According to HSE06 hybrid DFT, Ta<sub>2</sub>HfSiC<sub>4</sub> (P3m1, no. 156) has a formation energy of -0.1 eV atom⁻¹.